PBE0-D3(BJ) run on gaseous ReF4 finished: Re-F distance (centre to ligand) = 1.850 Å, intrinsic atomic orbital charge on the central Re = 1.91 e, Bader charge on the central Re = 2.46 e